Computed values

Br substituting for Te in La3Te4 (I-43d) (1 in 16) was studied in optPBE-vdW (remark: doubtful: it includes the strain energy of another functional's geometry), where its substitutional energy equals -0.2 eV.
Within GGA-PBEsol, the (11-20) surface of Mg2BiN (R-3m) (4.9 Å film) is found to have a γ<sub>surf</sub> of 1.2 J/m².